Q: What does r2SCAN+rVV10 and r2SCAN give for SrInAlS4 in Cmcm?
A: The strongest infrared line wavenumber is 418 cm^-1, the intensity of the strongest infrared line is 634 km/mol, the total integrated IR intensity is 2694 km/mol and the highest LO frequency of the IR-active modes is 496 cm^-1.

Q: What does r2SCAN and r2SCAN+rVV10 give for strontium oxychloride (Sr₄OCl₆) in P6₃mc, hexagonal?
A: The maximum Pockels coefficient r_max is 0.48 pm/V, the (n³r)_max is 2.42 pm/V and the maximum electro-optic figure of merit n³r/ε (ε along the field) is 0.32 pm/V.

Q: What does r2SCAN+rVV10 give for BaGaAlTe₄ in P4/nbm, tetragonal?
A: The √⟨u_c²⟩ of Ba at 298 K is 0.152 Å, the u_rms of Ba perpendicular to c at 298 K is 0.121 Å, the √⟨u_c²⟩ of Ga at 298 K is 0.103 Å, the u_rms of Ga perpendicular to c at 298 K is 0.128 Å, the √⟨u_c²⟩ of Al at 298 K is 0.098 Å and the u_rms of Al perpendicular to c at 298 K is 0.126 Å.

Task: estimate the DFT-r2SCAN result for Zr₂Ni₂AlBi in I4̄2d, tetragonal (at 300 K).
Answer: κ_L along a 9.3 W/(m K), phonon thermal conductivity along b 9.3 W/(m K) and κ_ph ∥ c 7.6 W/(m K)